Calculated properties

## the aqueous conversion of [Cd(C3H4N2)(OH)(H2O)4]⁺ (octahedral, singlet, ligand bound by 1 ring N, protonated at ring N) to [Cd(C3H4N2)(OH)(H2O)3]⁺ (trigonal bipyramidal, singlet, ligand bound by 1 ring N, protonated at ring N), balanced by liquid water; ligand, in any protonation state: imidazole
r2SCAN-D4/SMD//B3LYP-D4 with no outer waters results
remark: not checked against measurements
Gibbs energy change under standard-state conditions at 25 °C: -0.7 kJ/mol

## the aqueous conversion of [Zr(H3SiO4)(OH)3(H2O)2] (distorted octahedral, singlet, ligand bound by 1 O, protonated at O ×3) to [Zr(H3SiO4)(OH)3(H2O)] (trigonal bipyramidal, singlet, ligand bound by 1 O, protonated at O ×3), balanced by liquid water; ligand, in any protonation state: silicate
LC-ωPBE-D3(BJ)/SMD//B3LYP-D4 with no outer waters results
remark: not checked against measurements
Gibbs energy change under standard-state conditions at 25 °C: 8.1 kJ/mol

## aqueous conversion of [Y(C2H5O7P2)(OH)(H2O)6]⁻ (dodecahedral, singlet, ligand bound by 1 phosphoryl O, protonated at alcohol O and phosphoryl O) to [Y(C2H5O7P2)(OH)(H2O)4]⁻ (dodecahedral, singlet, ligand bound by 3 phosphoryl O, protonated at alcohol O and phosphoryl O), balanced by liquid water; ligand, in any protonation state: 1-hydroxyethane-1,1-diphosphonate
r2SCAN-D4/SMD//B3LYP-D4 with no outer waters results
remark: not checked against measurements
Gibbs energy change under standard-state conditions at 25 °C: -11.2 kJ/mol

## aqueous conversion of [Fe(C4H4O5)(H2O)4]⁺ (octahedral, sextet, ligand bound by 1 alcohol O and 1 carboxyl O, protonated at carboxyl O) to [Fe(C4H5O5)(OH)(H2O)3]⁺ (octahedral, sextet, ligand bound by 1 alcohol OH and 1 carboxyl O, protonated at carboxyl O and coordinated alcohol O), balanced by liquid water; ligand, in any protonation state: L-malate
LC-ωPBE-D3(BJ)/SMD//B3LYP-D4 with no outer waters results
remark: not checked against measurements
Gibbs energy change under standard-state conditions at 25 °C: 14.3 kJ/mol

## aqueous conversion of [Bi(C2H5O7P2)(OH)(H2O)4]⁻ (capped trigonal prismatic, singlet, ligand bound by 2 phosphoryl O, protonated at alcohol O and phosphoryl O) to [Bi(C2H4O7P2)(H2O)2]⁻ (square pyramidal, singlet, ligand bound by 1 alcohol O and 2 phosphoryl O, protonated at phosphoryl O), balanced by liquid water; ligand, in any protonation state: 1-hydroxyethane-1,1-diphosphonate
ωB97M-V/SMD//B3LYP-D4 with 12 explicit outer waters and a learned potential's vibrations results
remark: not checked against measurements; unsure by about 10 kJ/mol
Gibbs energy change under standard-state conditions at 25 °C: 19.0 kJ/mol

## aqueous conversion of [Ni(C2H6O7P2)(H2O)4] (octahedral, triplet, ligand bound by 2 phosphoryl O, protonated at alcohol O and phosphoryl O ×2) to [Ni(C2H6O7P2)(H2O)3] (octahedral, triplet, ligand bound by 1 alcohol OH and 2 phosphoryl O, protonated at coordinated alcohol O and phosphoryl O ×2), balanced by liquid water; ligand, in any protonation state: 1-hydroxyethane-1,1-diphosphonate
PBE0-D3(BJ)/SMD//B3LYP-D4 with no outer waters results
remark: not checked against measurements
Gibbs energy change under standard-state conditions at 25 °C: 9.7 kJ/mol

## the aqueous conversion of [CoCl(OH)(H2O)3] (trigonal bipyramidal, quartet) to [CoCl(OH)(H2O)4] (octahedral, quartet), balanced by liquid water
ωB97M-V/SMD//B3LYP-D4 with 12 explicit outer waters and a learned potential's vibrations results
remark: not checked against measurements; unsure by about 10 kJ/mol
Gibbs energy change under standard-state conditions at 25 °C: 0.0 kJ/mol

## aqueous conversion of [AlF5(H2O)]²⁻ (octahedral, singlet) to [AlF5]²⁻ (trigonal bipyramidal, singlet), H₂O(l) used to balance the equation
ωB97M-V/SMD//B3LYP-D4 with no outer waters results
remark: not checked against measurements
Gibbs energy change under standard-state conditions at 25 °C: -16.8 kJ/mol

## aqueous conversion of [Cu(C6H5N3)(H2O)2]⁺ (trigonal planar, singlet, ligand bound by 1 ring N, protonated at ring N) to [Cu(C6H5N3)(H2O)3]⁺ (tetrahedral, singlet, ligand bound by 1 ring N, protonated at ring N), balanced by liquid water; ligand, in any protonation state: benzotriazole
ωB97M-V/SMD//B3LYP-D4 with 12 explicit outer waters and a learned potential's vibrations results
remark: not checked against measurements; unsure by about 10 kJ/mol
Gibbs energy change under standard-state conditions at 25 °C: 5.0 kJ/mol

## aqueous conversion of [Fe(CN)4(H2O)2]⁻ (octahedral, doublet, ligand bound by 4 C) to [Fe(CN)4(H2O)2]⁻ (octahedral, sextet, ligand bound by 4 C), ligand, in any protonation state: cyanide
r2SCAN-D4/SMD//B3LYP-D4 with no outer waters results
remark: not checked against measurements
Gibbs energy change under standard-state conditions at 25 °C: 99.1 kJ/mol

## the aqueous conversion of [CeF3(H2O)3] (distorted octahedral, doublet) to [CeF3(H2O)2] (trigonal bipyramidal, doublet), balanced by liquid water
ωB97M-V/SMD//B3LYP-D4 with no outer waters results
remark: not checked against measurements
Gibbs energy change under standard-state conditions at 25 °C: -0.9 kJ/mol

## aqueous conversion of [Bi(C6H5N3)(H2O)8]³⁺ (tricapped trigonal prismatic, singlet, ligand bound by 1 ring N, protonated at ring N) to [Bi(C6H5N3)(H2O)7]³⁺ (square antiprismatic, singlet, ligand bound by 1 ring N, protonated at ring N), balanced by liquid water; ligand, in any protonation state: benzotriazole
ωB97M-V/SMD//B3LYP-D4 with no outer waters results
remark: not checked against measurements
Gibbs energy change under standard-state conditions at 25 °C: -3.1 kJ/mol

## the aqueous conversion of [RuO(NH3)(H2O)4]²⁺ (octahedral, triplet) to [Ru(NH3)(OH)2(H2O)3]²⁺ (octahedral, singlet), balanced by liquid water
LC-ωPBE-D3(BJ)/SMD//B3LYP-D4 with no outer waters results
remark: not checked against measurements
Gibbs energy change under standard-state conditions at 25 °C: 36.0 kJ/mol

## aqueous conversion of [ScF3(H2O)3] (octahedral, singlet) to [ScF3(H2O)4] (pentagonal bipyramidal, singlet), H₂O(l) used to balance the equation
r2SCAN-D4/SMD//B3LYP-D4 with no outer waters results
remark: not checked against measurements
Gibbs energy change under standard-state conditions at 25 °C: 23.0 kJ/mol

## aqueous conversion of [Sn(C2H3O2)(OH)3(H2O)2] (distorted octahedral, singlet, ligand bound by 1 carboxyl O) to [Sn(C2H3O2)(OH)3(H2O)] (octahedral, singlet, ligand bound by 2 carboxyl O), balanced by liquid water; ligand, in any protonation state: acetate
r2SCAN-D4/SMD//B3LYP-D4 with no outer waters results
remark: not checked against measurements
Gibbs energy change under standard-state conditions at 25 °C: -7.7 kJ/mol

## aqueous conversion of [HfF4(H2O)2] (octahedral, singlet) to [HfF4(H2O)4] (dodecahedral, singlet), H₂O(l) used to balance the equation
LC-ωPBE-D3(BJ)/SMD//B3LYP-D4 with no outer waters results
remark: not checked against measurements
Gibbs energy change under standard-state conditions at 25 °C: 41.8 kJ/mol